[r2SCAN] silver monoxide (AgO) in P21/c, (10-1) face, O-terminated, with 2 Ag beneath: specific surface energy = 1.0 J m⁻²
[r²SCAN+rVV10 with HSE06 band edges] BaAg2SnSeS3 in P1, Ag vacancy, site 1a at 0 0 0, in the growth that favours it most: defect formation energy ΔHD,q (q = 0, EF = EV) = 0.26 eV, defect formation energy ΔHD,q (q = -1, EF = EV) = 0.30 eV